First-principles data

Formula	Case	Method	Remark	Result
reaction Rh(CH2CHCHCH2)(Cp)* → Rh(cyclo[CCHCHCHCH])(CH2CHCHCH2)* + H* on Rh(111) precovered with 7.6 CO per nm²	A = 1.57 nm²	harmonic transition-state theory on r2SCAN+rVV10//rev-vdW-DF2	the same calculation in rev-vdW-DF2 missed its lab check on clean surfaces' barriers; an adsorbate's ring lies on the surface, and has nearly left its metal; the barrier may be too low, as DFT didn't follow the whole path; the slab's lower magnetic state isn't used; may be too fast, as any rise to the separated fragments isn't counted	decadic logarithm of the forward rate coefficient in s⁻¹ at 200 °C 4.9; decadic logarithm of the forward rate coefficient in s⁻¹ at 300 °C 6.4; decadic logarithm of the forward rate coefficient in s⁻¹ at 400 °C 7.4
CH₃CH₂I* → CH₃CHI* + H* on Ir(111) precovered with 4.8 I/nm²	A = 1.03 nm²	harmonic transition-state theory on r2SCAN+rVV10//rev-vdW-DF2	the same calculation in rev-vdW-DF2 missed its lab check on clean surfaces' barriers	decadic logarithm of the forward rate coefficient in s⁻¹ at 200 °C 3.0; decadic logarithm of the forward rate coefficient in s⁻¹ at 300 °C 4.6; decadic logarithm of the forward rate coefficient in s⁻¹ at 400 °C 5.7; log10 of the reactive sticking probability at 300 °C, assuming no blocking by the layer -5.9